Formula & Symmetry & Case & Functional & Polarization contrast in reflectance at 800 nm [points] \\
\hline
NaHg & Cmmm & wavelength: 800, thickness: 10 & PBEsol & 8 \\